Simulation summary

crystal  space group  system  method  remark  specific surface energy [J/m2]
Y₂Sb(100) slab  P4/nmm  8.8 Å film  r2SCAN  -  1.02
Y₂AgSe(001) slab  Cmcm  8.3 Å film  HSE06  doubtful: it includes the strain energy of another functional's geometry  1.01
Cs₂InCrI₆(110) slab  Fm-3m  8.3 Å film  r2SCAN  not the ground state  0.13
RbBa2TaO5  Immm  (010) surface, 12.9 Å film  PBEsol  -  0.76
Ga₅PAs₃Sb(11-20) slab  R3m  6.1 Å film  WC  doubtful: it includes the strain energy of another functional's geometry  0.68
Ba2PdAu6Si  R-3m  (10-10) surface, 7.6 Å film  HSE06  doubtful: it includes the strain energy of another functional's geometry  0.67
K2PbSeTe  P21/m  (010) surface, 6.8 Å film  PBEsol+D3  doubtful: it includes the strain energy of another functional's geometry  0.35
CoAlGe  P4/nmm  (100) surface, 5.8 Å film  LDA  doubtful: it includes the strain energy of another functional's geometry  1.72
Ru₂O₅(100) slab  C2/m  7.7 Å film  r2SCAN  -  0.80
CaPtGe(100) slab  Imm2  10.8 Å film  r2SCAN  -  1.14
Rb₂NaNiF₆(110) slab  Fm-3m  11.8 Å film  r2SCAN  doubtful: the reference from which the result counts may be unsound  0.20
DyAu2In  Fm-3m  (110) surface, 9.8 Å film  SevenNet-l3i5 (machine-learned potential)  -  0.65
Bi₂Te₂Se(010) slab  P2₁/m  6.5 Å film  HSE12s  doubtful: it includes the strain energy of another functional's geometry  0.26
HfPt₂(110) slab  I4/mmm  12.1 Å film  HSE06  doubtful: it includes the strain energy of another functional's geometry  1.48
Sc₂Hf₃N₄(10-10) slab  P-3m1  11.0 Å film  r2SCAN  -  2.80
MgHfZn₂(110) slab  Fm-3m  9.1 Å film  r2SCAN  -  1.39
Na₂ThF₆(10-10) slab  P321  15.6 Å film  HSE06  -  0.25
Mg₂HfZr₃N₆(010) slab  C2/m  14.3 Å film  vdW-DF3-opt2  doubtful: it includes the strain energy of another functional's geometry  2.57
NiWP2  P63/mmc  (10-10) surface, 11.5 Å film  r2SCAN+rVV10  -  2.16
RhNi₂Te₆(10-10) slab  P-31m  5.8 Å film  PBEsol  -  0.77
RhCo₂NiAl₄(10-10) slab  R-3m  4.7 Å film  PBEsol  doubtful  2.44
CaAlSiH  P3m1  (11-20) surface, 4.1 Å film  r2SCAN  -  1.00
MnPdGa₂(110) slab  P4/mmm  7.9 Å film  r2SCAN  doubtful: it includes the strain energy of another functional's geometry  1.10
PdPbF₆(11-20) slab  R-3m  3.7 Å film  r2SCAN  -  0.24